r2SCAN meta-GGA run on Sn3AgPd5 (P6_3/mcm) finished: volume = 17 Å3/atom